Computed values

Task: estimate the revPBE result for C1 Si1 Ta2 (R-3m).
Answer: electronic density of states near the Fermi level (within about 0.2 eV) 0.668 states/eV per atom and average Fermi velocity 5.057 10⁵ m/s

Task: estimate the LAK result for PdIn3 (Pm-3m) (on the lattice of PdCd3) (remark: doubtful).
Answer: electronic density of states near the Fermi level (within about 0.2 eV) 0.320 states/eV per atom

Task: estimate the GGA-PBEsol result for Ir2Cu3Al3 (P-6m2).
Answer: electronic density of states near the Fermi level (within about 0.2 eV) 0.400 states/eV per atom

Task: estimate the rev-vdW-DF2 result for CuAl2 (I4/mmm) (-1.2% biaxial strain in the (001) plane).
Answer: electronic density of states near the Fermi level (within about 0.2 eV) 0.342 states/eV per atom and average Fermi velocity 11.49 10⁵ m/s

Q: What does vdW-DF-cx give for sudburyite (PdSb) (P63/mmc)?
A: The electronic density of states near the Fermi level (within about 0.2 eV) is 0.461 states/eV per atom and the average Fermi velocity is 7.667 10⁵ m/s.

Task: estimate the GGA-PBE result for β-NiZn (Pm-3m).
Answer: electronic density of states near the Fermi level (within about 0.2 eV) 0.598 states/eV per atom and average Fermi velocity 4.437 10⁵ m/s

Q: What does DFT-LDA give for Fe (Im-3m) (+0.8% biaxial strain in the (001) plane)?
A: The electronic density of states near the Fermi level (within about 0.2 eV) is 1.031 states/eV per atom, the average Fermi velocity is 4.164 10⁵ m/s, the spin polarization around the Fermi energy is 32.50 %, the maximum local spin moment is 1.958 μB, the strain energy is 1.348 meV/atom and the mean in-plane stress σ_∥ (positive = tensile) is 2.727 GPa.
Measurements on unstrained Fe (Im-3m) find an ordered moment of 2.18 μB (for Fe, spin moment, 3d plus 4s, neutron diffraction).

Task: estimate the GGA-PBE result for Fe2 Ge2 La1 (I4/mmm).
Answer: electronic density of states near the Fermi level (within about 0.2 eV) 0.853 states/eV per atom, direction-averaged ω_p 3.134 eV, in-plane Drude plasma frequency 2.405 eV, c-axis Drude plasma frequency 4.230 eV, direction-averaged resistivity scaling figure of merit (ρ_0λ) 16.11 10⁻¹⁶ Ω m² and ρλ figure of merit for basal-plane transport 25.61 10⁻¹⁶ Ω m²

Task: estimate the GGA-PBEsol result for Sn2Si2Ge3C (Cm) (+3% biaxial strain in the (100) plane).
Answer: electronic density of states near the Fermi level (within about 0.2 eV) 0.197 states/eV per atom

Task: estimate the GGA-PBE result for C1 N1 Nb1 Ta1 (P3m1) (-1.2% biaxial strain in the (0001) plane).
Answer: electronic density of states near the Fermi level (within about 0.2 eV) 0.365 states/eV per atom and average Fermi velocity 4.701 10⁵ m/s

Task: estimate the SCAN result for NbTaW2Mo4 (R-3m).
Answer: electronic density of states near the Fermi level (within about 0.2 eV) 0.447 states/eV per atom

Q: What does WC give for C2 Nb1 Si1 (R3m)?
A: The electronic density of states near the Fermi level (within about 0.2 eV) is 0.462 states/eV per atom and the average Fermi velocity is 3.381 10⁵ m/s.

Task: estimate the GGA-PBEsol result for ZrTiVN3 (P3m1) (on the lattice of ZrTiNbN3).
Answer: electronic density of states near the Fermi level (within about 0.2 eV) 0.540 states/eV per atom

Task: estimate the GGA-PBE result for an isolated sheet of Nb1 S4 V1.
Answer: electronic density of states near the Fermi level (within about 0.2 eV) 0.448 states/eV per atom, spin polarization around the Fermi energy -28.07 % and maximum local spin moment 1.035 μB

Q: What does GGA-PBEsol give for HfN (P63/mmc) (+3.6% uniaxial strain along [0001])?
A: The electronic density of states near the Fermi level (within about 0.2 eV) is 0.293 states/eV per atom, the strain energy is 22.46 meV/atom and the uniaxial normal stress (compression negative) is 17.05 GPa.

Q: What does r²SCAN give for fluorite-type CoSi2 (+2% biaxial strain in the (001) plane)?
A: The electronic density of states near the Fermi level (within about 0.2 eV) is 0.320 states/eV per atom and the average Fermi velocity is 7.892 10⁵ m/s.